First-principles data

| Crystal | Space group | System | Functional | Result |
|---|---|---|---|---|
| KSrSb(10$\bar{1}$0) slab | No. 194 | slab thickness = 10.0 Å | SCAN+rVV10 | calculated band gap 0.0 eV |
| CuAgCdSnSe$_4$ | No. 5 | - | PBEsol | calculated band gap 0.0 eV |
| InSn$_2$Se$_4$(110) slab | No. 122 | slab thickness = 7.0 Å | r2SCAN | mean distance to the nearest neighbour 2.690 Å; distance between the film's outermost nuclei 5.828 Å; shortest distance between two atoms 2.654 Å |
| Nb$_3$W$_4$(10$\bar{1}$1) slab | No. 166 | slab thickness = 7.7 Å | r2SCAN | work function 4.2 eV |